With transition-state theory on HSE06-D3(BJ)//r²SCAN+rVV10, we obtain for the reaction O-H* + hexyne → O-(hexyne·H)* (with one of the surface's O pulled off it and onto the C; hexyne = 3-hexyne) on Cu$_{2}$O(100) model of the Cu native oxide, with 5.6 bridging OH sites per nm² (in-plane cell area 1.43 nm², pressure of the gas 10 Pa) (remark: r2SCAN+rVV10 missed its lab check on sticking probabilities; a lower path may exist) a log10 of the net rate per site in s⁻¹, ignoring competing reactions (150 °C) of -15.2, a log10 of the net rate per site in s⁻¹, ignoring competing reactions (250 °C) of -12.5, a log10 of the net rate per site in s⁻¹, ignoring competing reactions (350 °C) of -10.7 and a log10 of the net rate per site in s⁻¹, ignoring competing reactions (450 °C) of -9.4.
Calculations on the reaction C2H5S* → C2H4 + SH* at a full inhibitor layer of diethyl disulfide (bound by Et2S2 → 2 C2H5S*; 2.5 per nm²) on pristine Ru(0001) (surface cell area 1.57 nm²) with RPBE//r²SCAN+rVV10 (remark: r2SCAN+rVV10 missed its lab check on layers' densities and losses; a higher saddle may lie on the way; the saddle may be that of another motion) yield an activation barrier of 1.44 eV.